DFT results

1. HF adsorbed on graphite(0001), intact molecule, surface coverage 0.77 nm^-2: r2SCAN+rVV10 E_def,surf 0.00 eV, E(adsorbate in adsorbed geometry) − E(relaxed free adsorbate) 0.01 eV, adsorbate-slab interaction energy, excluding deformation energies -0.16 eV, non-local dispersion part of the adsorption energy -0.05 eV, ΔZPE of adsorption 0.03 eV, highest harmonic ν̃ of the adsorbate 3932 1/cm
2. gaseous WOCl4(C2H4), name: tetrachloro(ethylene)oxotungsten: binary-encounter-Bethe (BEB) theory on Hartree-Fock orbitals with an ωB97M-V threshold (remark: not checked against measurements; Hartree-Fock's electronic state may differ from DFT's) total electron impact ionisation cross-section at 100 eV 20.7 Å², total electron impact ionisation cross-section at 200 eV 16.6 Å², total electron impact ionisation cross-section at 500 eV 9.76 Å², total electron impact ionisation cross-section at 1000 eV 5.92 Å²
3. amorphous 1:3:6 indium-gallium-zinc oxide, O atom (neighbours Ga at 1.84 Å (which has 4 O), Ga at 1.87 Å (4 O), Zn at 2.01 Å (5 O)), quenched structure 1, no defects: r2SCAN (remark: not checked against measurements; a learned potential made the glass) initial-state O 1s binding energy relative to the average for oxygen in the defect-free film 0.07 eV
4. initially bare CoSi2(111), ending in a Si-Co-Si trilayer, after adsorbing 3.6 F per nm², removal of one surface atom as SiF4(g), 1.10 nm² cell: r2SCAN+rVV10 (remark: not checked against measurements; an upper bound) removal energy at the easiest site found, with any ligands taken from the surface 1.39 eV
5. a-InGaZnO4 cooled at a rate of 3 × 10¹² K/s, Zn atom (neighbours O at 1.97, 1.97, 2.07 and 2.14 Å; H at 1.70 Å; nearest metal Zn at 2.87 Å; 1.7 Å from the defect) at interstitial H (charge 0; as H on metal; nearest metals Zn at 1.7 Å, Zn at 1.8 Å, Ga at 2.9 Å, Zn at 3.4 Å and Zn at 3.5 Å): LAK on r2SCAN geometries (remark: a learned potential made the glass; the isotropic part lacks core polarization; this form is never the stable one in HSE06) A_iso(⁶⁷Zn) -44.6 MHz, ⁶⁷Zn hyperfine tensor eigenvalue closest to zero -26.6 MHz, intermediate-magnitude principal value of the ⁶⁷Zn hyperfine tensor -43.1 MHz, principal ⁶⁷Zn HFCC (largest in magnitude) -64.2 MHz
6. bare Rh(111) surface, N atom (in C6H18N3Si; bonded to 2 C and Si) of reacted SiH(NMe2)3 (split into C6H18N3Si (on Rh) and H (on Rh)), areal coverage of 1.01 per square nanometer: r2SCAN on r2SCAN+rVV10 geometries (remark: other products may be lower) net Bader charge of the nitrogen atom in the ground state -1.54 e
7. the gas-phase dissociation GeHI2 → GeI2 + H: ωB97M-V//ωB97X-D3(BJ) (remark: not checked against measurements) energy required to break the bond at T = 0 K 1.47 eV
8. interstitial molecular O2 in amorphous In-Ga-Zn-O with In:Ga:Zn of 2:1:3, at a site beside a void where it rests at charge 0 as a triplet O2 molecule, with O bonded to Zn at 2.39 Å, and O bonded to Zn at 2.20 Å, Zn at 2.35 Å: HSE06 (remark: a learned potential made the glass; not checked against measurements, and a related check on crystals missed; one site in one model) correlation energy U -0.06 eV
9. solid Zr(C17H16)(Me)2 (C17H16 has SMILES CC(C)(c1ccc[cH-]1)c1cc[c-]2ccccc12), molecular crystal, space group P-1, Z = 2 in the primitive cell: r2SCAN+rVV10//rev-vdW-DF2 (remark: the same calculation in rev-vdW-DF2 missed its lab check on differences between like compounds) energy of sublimation in the static-lattice approximation 132.0 kJ mol⁻¹, molar enthalpy of sublimation at T = 298 K, taken as the electronic sublimation energy minus 2RT 127.1 kJ mol⁻¹
10. alpha-quartz SiO2, H-Sn pair (H_i–Sn_Si), charge -1, C1 symmetry, local vibrational mode: the highest of 2, mainly a stretch of O-H: HSE06 at r2SCAN's lattice (remark: rough, as the stretch pulls hard on its neighbours) harmonic vibrational frequency (72-site supercell, single k-point) 3197 1/cm
11. In2O3 (amorphous), O atom (bonded to 3 In; 3.07 Å from the defect) at an O vacancy holding two H (charge 0; as two H on metals; the missing O was bonded to 4 In; nearest metals In at 2.0 Å, In at 2.2 Å, In at 2.3 Å, In at 2.6 Å and In at 3.7 Å): HSE06 on r2SCAN geometries (remark: such values missed their lab check; a learned potential made the glass) oxygen-17 quadrupolar coupling C_Q 5.85 MHz
12. HfZrO4 (Pc), Mg on Hf's site next to N on O's site, polar orthorhombic phase, Hf and Zr in alternate (001) planes, charge -1, on the O site with 2 Hf at 2.04 to 2.14 Å and 1 Zr at 2.17 Å, atom: O with 1 N at 1.52 Å, 1 Mg at 1.97 Å and 1 Zr at 2.12 Å, 1.5 Å from the defect: r2SCAN ΔSCF (remark: such values missed their lab check) O 1s XPS chemical shift vs. the equivalent site in the defect-free crystal 1.12 eV, O 1s core-level binding energy shift relative to the average over O sites in the perfect crystal 0.90 eV, initial-state term of ΔE_B(O 1s) (defective minus perfect crystal, same site) 1.11 eV, final-state contribution to the O 1s core-level shift relative to the same site in the perfect crystal 0.01 eV
13. Hf0.5Zr0.5O2:V,N (antipolar Pbca, V = 12.5% of cations, N = 6.25% of anions), σ = 0, single SQS configuration, Hf14Zr14V4O60N4: HSE06 on r2SCAN+rVV10 geometries (remark: not checked against measurements) E − E_Pca2_1 44.4 meV per formula unit
14. H/Si(001)-(2×1), reaction SiH4(g) + H* → SiH3* + H2(g) (exchange with a surface group; the two bonds swap partners) at a surface Ge atom next to Si, surface cell area 2.36 nm²: r2SCAN+rVV10 R(Si-Ge) in the transition-state geometry, new bond 2.74 angstrom, TS distance between the two H atoms that become bonded 1.10 angstrom, d(Si–H) at the TS (bond cleaved) 1.68 angstrom, d(Ge–H) at the TS (bond cleaved) 1.95 angstrom, lower bound on the imaginary frequency of the transition state 1328 1/cm
15. 1,3-dimethylimidazol-2-ylidene adsorbed on Ru(0001), with a quarter layer of O in hcp hollows (2×2), intact molecule, surface coverage 0.99 nm^-2: r2SCAN+rVV10 (remark: a bond of the surface opens) E_def,surf 3.85 eV, E(adsorbate in adsorbed geometry) − E(relaxed free adsorbate) 2.33 eV, adsorbate-slab interaction energy, excluding deformation energies -9.01 eV, non-local dispersion part of the adsorption energy -0.83 eV
16. amorphous ternary oxide containing indium and gallium in a mole ratio of 1 to 2, Ga atom (neighbours O at 1.88, 1.90, 1.94, 1.97 and 2.19 Å; nearest metal In at 3.12 Å; 3.05 Å from the defect) at an O vacancy holding two H (charge +1; as two H on metals; the missing O was bonded to 1 In and 2 Ga; nearest metals Ga at 1.8 Å, In at 2.4 Å, In at 3.1 Å, Ga at 3.3 Å and Ga at 3.4 Å): HSE06 on r2SCAN geometries (remark: a learned potential made the glass; this form is never the stable one in HSE06) s contribution to the local spin moment in the PAW sphere -0.001 electrons, spin-up minus spin-down p occupancy of the atom's PAW sphere -0.001 electrons, atomic d spin population ρ_d within the PAW radius 0.002 electrons
17. Mn substituting for Al at the metastable form of the coincidence interface of RuAl(110) with O-terminated α-quartz SiO2(0001), area per solute 1.26 nm², supercell with 10:6 surface cells, rotation angle 0°, in-plane strains in SiO2 of 1.1% and -1%: PBEsol (remark: the same calculation in r2SCAN missed its lab check; an idealized interface, with no sites tried inside the SiO2; the partner has distorted; the clean interface may be only metastable; the interface was relaxed in a higher electronic state; the conductor would break within itself first; the fracture surfaces are metastable; the bare oxygen-rich face may have a lower form) solute-induced change in the work of separation per solute atom in the Rice-Wang model, solute on the RuAl side after fracture (negative = embrittling) 0.06 eV
18. amorphous ternary oxide containing gallium and zinc in a mole ratio of 1 to 1, O atom (neighbours Ga at 1.89 Å (which has 4 O), Zn at 1.96 Å (3 O), Zn at 1.99 Å (4 O), Zn at 2.31 Å (4 O); 3.2 Å from the defect) at an O vacancy (charge +1; the missing O was bonded to 2 Ga and 1 Zn; nearest metals Zn at 1.9 Å, Ga at 2.1 Å, Ga at 2.3 Å, Ga at 3.2 Å and Zn at 3.2 Å): HSE06 on r2SCAN geometries (remark: a learned potential made the glass; it may ionize in a larger cell; this form is never the stable one in HSE06) s contribution to the local spin moment in the PAW sphere 0.008 electrons, spin-up minus spin-down p occupancy of the atom's PAW sphere 0.026 electrons
19. Co at the Σ5 (210)[001] symmetric tilt grain boundary in fcc Ir, one solute atom per 0.83 nm²: RPBE (remark: the same calculation in r2SCAN missed its lab check) segregation energy at the most stable site, relative to a substitutional site in bulk Ir (negative = favorable segregation) -0.16 eV
20. amorphous ternary oxide containing gallium and zinc in a mole ratio of 1 to 2, Ga atom (bonded to 4 O; 3.00 Å from the defect) at an O vacancy holding one H (charge +1; as H on metal; the missing O was bonded to 4 Zn; nearest metals Zn at 1.8 Å, Zn at 2.0 Å, Zn at 2.5 Å, Zn at 3.0 Å and Ga at 3.0 Å): r2SCAN (remark: not checked against measurements; a learned potential made the glass; without the cell's charged background, about 0.2 eV higher per unit of positive charge; with the core hole its sign may differ) initial-state Ga 1s binding energy relative to the average for gallium in the defect-free film -0.47 eV, ΔE_B(Ga 1s, initial state) with respect to the same site in the defect-free cell -0.22 eV
21. gaseous AuO, name: gold monoxide: PBE0-D3(BJ)//ωB97X-D3(BJ) (remark: not checked against measurements) ionisation energy (vertical) 9.87 eV, adiabatic IP 9.89 eV, vertical EA 2.07 eV, adiabatic electron affinity 2.12 eV, negative-ion vertical detachment energy 2.08 eV
22. ordered Ge0.25Si0.75 (P-4m2), Zn at an interstitial site (Zn_i), ordered alloy: r2SCAN (remark: the spin is unsure; a lower state may be missing) unpaired electron count at charge +2 0.0, unpaired electron count at charge +1 1, unpaired electron count at charge 0 0.0, local magnetic moment on the Zn atom in charge state +1, within its PAW sphere 0.16 μ_B
23. gas-phase reaction Fe(C6H6)(C4H6) → Fe(C6H6) + butadiene, C4H6: butadiene: a collision-limit estimate on PBE0-D3(BJ) (remark: not checked against measurements; the functionals disagree widely) log10 of the upper limit to the high-pressure-limit rate constant (s⁻¹) at 200 °C -2.8, log10 of the upper limit to the high-pressure-limit rate constant (s⁻¹) at 300 °C 1.2, log10 of the upper limit to the high-pressure-limit rate constant (s⁻¹) at 400 °C 4.0
24. AlMe3 adsorbed on AlN(10-10), with one OH on each top Al and one H on each top N, intact molecule, surface coverage 1.08 nm^-2: ωB97M-V//r2SCAN+rVV10 (remark: not checked against measurements; the surface is metastable, as it has a lower form) E_ad with ½ E(Al2Me6) as the gas-phase reference -0.92 eV
25. gaseous MgCpH, name: (cyclopentadienyl)hydridomagnesium: ωB97M-V//ωB97X-D3(BJ) (remark: not checked against measurements; more diffuse functions might bind the anion more; the ion is at best metastable) adiabatic electron affinity -0.29 eV, negative-ion vertical detachment energy 0.12 eV
26. β-Si3N4(0001) covered with NH2 (6.0 nm⁻²) and NH (6.0 nm⁻²), band of the antisymmetric deformation of CH3 bonded to C (2 modes per cell) at the reacting site after the step N-H* + Si(nPr)Cl3 → N-Si(nPr)Cl2* + HCl, 1.5 nm² supercell: r2SCAN+rVV10 (remark: such values missed their lab check in r2SCAN+rVV10; the product may have lower forms) min. harmonic freq. in the band 1479 1/cm, highest harmonic normal-mode frequency within the band 1487 1/cm
27. gaseous NbF4(OtBu): PBE0-D3(BJ) μ 5.04 D, E_HOMO -9.68 eV, calculated ΔE_HOMO-LUMO 7.36 eV, zero-point vibrational energy 353.9 kJ mol⁻¹, S°(298 K) 481 J/(mol K), harmonic vibrational frequency of the most intense IR band 1049 1/cm
28. oxygen vacancy (V_O) in amorphous indium gallium zinc oxide with In:Ga:Zn = 1:3:2, sample #3, 168 atoms: HSE06 (remark: a learned potential made the glass; not checked against measurements; the RPA puts such levels lower in energy) depth of the thermodynamic transition level ε(+2/0) below the CBM, using the most stable site for each charge 0.28 eV
29. the gas-phase dissociative electron attachment e⁻ + AsFCl2 → AsCl2 + F⁻: PBE0-D3(BJ)//ωB97X-D3(BJ) (remark: not checked against measurements) E_th (thermochemical, 0 K) 1.16 eV
30. gas-phase dissociative electron attachment e⁻ + SnH3(NHtBu) → SnH3 + NHtBu⁻: B2GP-PLYP-D3(BJ)//ωB97X-D3(BJ) (remark: not checked against measurements) E_th (thermochemical, 0 K) 2.20 eV
31. the fcc Al(111) / C54 TiSi2(001) junction, listed from the bottom up, matched at 3:1 surface cells, strained by up to 1.5%, close-packed rows parallel, with a the shortest axis and c the longest: PBEsol + Landauer transport (remark: the same calculation in r2SCAN missed its lab check on sharp joins of pure metals; an idealized interface) Sharvin-corrected specific resistance 1.46 fΩ m², mean electron reflection probability for incidence from the lower Al 75.8 %, mean electron reflection probability for incidence from the upper TiSi2 30.5 %, ballistic Landauer conductance per unit area 0.3646 ×10¹⁵ S/m²
32. SrCd2 (Imma), r²SCAN geometry, a < b < c setting: r2SCAN + SOC ρ₀λ product along a (constant mean free path approximation) 19.9 ×10⁻¹⁶ Ω m², resistivity–mean free path product for transport along b, constant-λ approximation 23.0 ×10⁻¹⁶ Ω m², (ρ₀λ)_c, constant mean free path 21.1 ×10⁻¹⁶ Ω m², resistivity scaling figure of merit ρλ (constant-λ approximation, from orientation-averaged σ) 21.3 ×10⁻¹⁶ Ω m²